First-principles data

a-InGaZnO (In:Ga:Zn = 3:1:1), O atom (bonded to 4 In; 2.68 Å from the defect) at an O vacancy holding two H (charge +2; as one H on metal and a hydroxyl; the missing O was bonded to 3 In and 1 Zn; nearest metals In at 2.1 Å, In at 2.2 Å, Zn at 2.7 Å, In at 2.7 Å and Zn at 2.9 Å) by r2SCAN (remark: such values missed their lab check; a learned potential made the glass) → quadrupole coupling C_Q of ¹⁷O 2.82 MHz, field-gradient asymmetry η 0.51
bare AlN(10-10), ordered monolayer of the sulfonic acid C18H38O3S (R-SO3H → RSO3* + H*, R = octadecyl, H* on a surface anion), 4.32 molecules per nm², 2 per cell by r2SCAN+rVV10 on rev-vdW-DF2 geometries (remark: this kind of calculation missed its lab check; such changes were mostly too negative) → change in work function on coating (the step in the vacuum level, with no band bending) -0.68 eV
a shorted capacitor of wurtzite Al0.67Sc0.33N (0001) between Pt(111) electrodes, 8 cation planes thick, ordered alloy with zigzag chains of the rarer cation, fcc Pt strained to fit the film, single domain, with In in place of all the outermost cations at its top interface, polarized away from the top interface, planes counted from the interface that the polarization points away from by r2SCAN+rVV10 (remark: not checked against measurements; an interface reacted) → mean cation Bader charge in cation plane 7 2.23 e, mean cation Bader charge in cation plane 8 2.19 e
Ru_i in amorphous ZrSiO₄, in the 0 charge state, mean over the most stable site of each cell by PBEsol on r2SCAN geometries (remark: not checked against measurements; a learned potential made the glass) → solution energy (against bulk Ru) 3.37 eV, solution energy (against a free Ru atom) -4.39 eV
3C-SiC in F-43m, Zn on Si's site, net spin 1 μB at charge -1 and 0 μB at charge -2 by DD-r2SCAN → mass-weighted displacement ΔQ between the charge states (-1/-2) 1.06 amu^½ Å, largest displacement of an atom between the charge states (-1/-2) 0.10 Å
boron-doped P6₃mc ZnO with 1.39% substitution on the zinc sublattice (5.9×10²⁰ dopant atoms/cm³), periodic charge-neutral doping, pristine r2SCAN lattice constants, SOC not included by TASK on r2SCAN geometries (remark: not checked against measurements) → shift on doping of the lowest level into which the valence band edge splits -0.301 eV, spectral weight of the lowest level into which the valence band edge splits 12 %, shift on doping of the second-lowest level into which the valence band edge splits 0.010 eV, spectral weight of the second-lowest level into which the valence band edge splits 80 %
SiBr₂N(CH₃)₂* dissociation into N(CH₃)₂* + SiBr₂* on the silicon-terminated (210) surface of HfSi (b < c < a setting) by harmonic transition-state theory on RPBE//rev-vdW-DF2 (remark: a bond is so stretched that an adsorbate may be little more than its pieces; the barrier may be far too high, as the path may not begin at the reactant's lowest pose) → log10 of the forward rate constant in s⁻¹ (200 °C) 3.5, log10 of the forward rate constant in s⁻¹ (300 °C) 5.2, log10 of the forward rate constant in s⁻¹ (400 °C) 6.5
gaseous Ta(SiMe3)F4, name: tetrafluoro(trimethylsilyl)tantalum by binary-encounter-Bethe (BEB) theory on G0W0 levels//ωB97X-D3(BJ) (remark: not checked against measurements) → peak total electron-impact ionization cross section 21.1 Å², electron energy at the peak of the ionization cross section 86 eV
amorphous Ti₃₅Al₁₅N₅₀ with one Ti atom replaced by Zn, mean of the per-site values by PBEsol on r2SCAN geometries (remark: not checked against measurements; a learned potential made the glass) → substitution energy (against bulk Zn and bulk Ti) 2.87 eV
RuO4 adsorbed on Si(110), with one H on each top Si atom, coverage 0.80 per nm², reacted: split into RuO3H (with H from the surface, on Si) and O (on Si), 1 Ru-O bond opened by r2SCAN+rVV10 (remark: not checked against measurements; other products may be lower) → reactive adsorption energy from the gas (negative if exothermic) -5.85 eV
single O vacancy near where Al₂O₃ meets the As-terminated (001) face of In₀.₅Ga₀.₅As, 5.2 Å into the amorphous Al2O3 from interface 1, the upper As-terminated (001) face of In0.5Ga0.5As against Al2O3, total charge 0, reaction: the O vacancy + H2 → 2 H on its cations by HISS (remark: one path at one site in one model; not checked against measurements) → forward barrier 0.43 eV, reverse barrier 2.06 eV, reaction energy (final less initial state) -1.63 eV
As impurity at the Sigma 3 (111) symmetric tilt boundary about [11̄0] in bcc Mo, preferred segregation site, areal solute density 1/0.69 nm⁻² by r2SCAN → shortest As-Mo distance from the solute 2.44 Å, Bader charge of the As solute -0.98 e, Voronoi volume of the As solute 15.2 Å³
amorphous In2O3, O atom (bonded to 4 In; 3.62 Å from the defect) at interstitial H (charge -1; as a hydroxyl; nearest metals In at 2.6 Å, In at 2.7 Å, In at 2.8 Å, In at 2.8 Å and In at 2.9 Å) by HSE06 on r2SCAN geometries (remark: such values missed their lab check; a learned potential made the glass; metals trap two of the electrons, and in HSE06 such forms are almost never as stable as charge +1; includes a lasting rearrangement of the glass) → quadrupole coupling C_Q of ¹⁷O -1.95 MHz
Si0.5Ge0.5(100)-(2×1), with one Cl on each dimer atom, Si atom (in H8NSi3; bonded to 3 H and N; one of 2 alike) of reacted trisilylamine (split into ClH8NSi3 (with Cl from the slab, with no bond to the surface) and H (on Ge)), coverage 0.82 per nm² by r2SCAN on r2SCAN+rVV10 geometries (remark: one random arrangement of the alloy; other products may be lower) → Bader charge of Si (ground state) 2.74 e, Bader charge of Si (with the core hole, counting its charge) 2.02 e, adsorbate's gain of Bader electrons with the core hole (which overstates the charge transfer) 0.07
a single W adatom on Ru(0001) with Ag in a quarter of its top layer by r2SCAN+rVV10 (remark: not checked against measurements; the slab's magnetism may be an artefact; the added element's arrangement is assumed) → hopping diffusion barrier in the easiest direction 2.519 eV
(101)-oriented alpha-cristobalite SiO₂ with 4.9 Q3 Si-OH surface sites per nm², band of the bend of OH bonded to Hf and Si (mixed with the wag of NH2 bonded to Hf and N; one mode per cell) at the reacting site after the step O-HfCl3* + N2H4 → O-HfCl2(NHNH2)* + HCl (earlier: HfCl4 binds at O-H and loses Cl as HCl), simulation cell of 1.6 nm² by PBEsol (remark: not checked against measurements; another conformer than in r2SCAN+rVV10; the product may have lower forms) → infrared intensity (per cell, field normal to the surface) 160 km/mol
a-HfO₂-coated a-In₃GaZn₂O₈, O atom (bonded to 3 Hf at 2.04 to 2.12 Å; 1.3 Å from the defect's centre; 5.4 Å into the amorphous HfO2 from the interface) at an O vacancy (charge +2; 5.5 Å into the amorphous HfO2 from the interface) in a stack by r2SCAN ΔSCF on HSE06 geometries (remark: atoms' shifts narrowly missed their lab check; one small model of the interface; includes a wider rearrangement of the stack; atoms move off their sites) → core-level O 1s binding-energy shift (relative to the mean line inside the amorphous HfO2 without the defect) 0.29 eV
amorphous In-Zn-O with In:Zn = 1:2, Zn atom (bonded to 5 O; 2.81 Å from the defect) at interstitial H (charge -1; as H on metal; nearest metals In at 1.9 Å, In at 2.0 Å, Zn at 2.8 Å, In at 2.9 Å and Zn at 3.1 Å) by r2SCAN (remark: such values missed their lab check; a learned potential made the glass; usually not the lowest form at this charge) → quadrupole coupling C_Q of ⁶⁷Zn 16.0 MHz, field-gradient asymmetry η 0.49
[Mo(C₆H₅O₇)(H₂O)₃] species in an aqueous medium, octahedral, quartet, ligand bound by 1 alcohol O and 2 carboxyl O, protonated at carboxyl O; ligand, in any protonation state: citrate by ωB97M-V/SMD//B3LYP-D4 with 12 explicit outer waters → total intrinsic atomic orbital charge on the outer waters 0.12 e
hexagonal gallium(III) nitride, magnesium-zinc pair (Mg_Ga–Zn_Ga), charge -1, spin 1/2, about C1 symmetry, nucleus: Ga with 4 N at 1.92 to 1.95 Å, 1.92 Å from the atom with the most spin, mean of 2 alike by HSE06 (remark: the isotropic part lacks core polarization) → principal ⁶⁹Ga hyperfine value (smallest in size) -88.4 MHz, principal ⁶⁹Ga hyperfine value (middle in size) -89.0 MHz, principal ⁶⁹Ga hyperfine value (largest in size) -93.8 MHz
Ga7AlAs8 in F-43m, interstitial Ag, an ordered alloy by HSE06 → distance from the Ag atom to its nearest neighbour, Al (charge +1) 2.60 Å
diamond-cubic Ge in Fd-3m, Co on Ge's site, at the measured lattice, charge -2, spin 3/2, about Td symmetry, nucleus: Co with 4 Ge at 2.35 to 2.36 Å, part of the defect and with the most spin by HSE06 → net spin on the atom (in its Voronoi cell) 2.437 electrons, net s spin on the atom (in its PAW sphere) 0.017 electrons, net p spin on the atom (in its PAW sphere) 0.087 electrons, net d spin on the atom (in its PAW sphere) 2.181 electrons
Nb in Im-3m, S on Nb's site at the 1/2⟨111⟩ screw dislocation, Burgers vector 1/2⟨111⟩, line along ⟨111⟩, one defect per 8.5 Å of line by r2SCAN on PBEsol geometries (remark: this method missed its lab check in other metals) → binding energy to the dislocation (positive if they attract) 0.90 eV
reaction AlH(N(CH3)2)* → Al(N(CH3)2)* + H* on Al/Cu-terminated θ-CuAl2(101) by optB88-vdW//rev-vdW-DF2 (remark: this method puts whole depositions too far uphill) → reaction energy (each species adsorbed separately) 0.05 eV